CaGeN2 in I-42d was studied in r2SCAN, where its largest component of the Pockels tensor equals 3.21 pm/V, its maximum electro-optic figure of merit n³r equals 39.1 pm/V and its maximum n³r/ε with ε along the applied field equals 2.16 pm/V.
WO2(SeO3) in Cc was studied in r2SCAN, where its largest component of the Pockels tensor equals 61.0 pm/V, its maximum electro-optic figure of merit n³r equals 698 pm/V and its maximum n³r/ε with ε along the applied field equals 18.1 pm/V.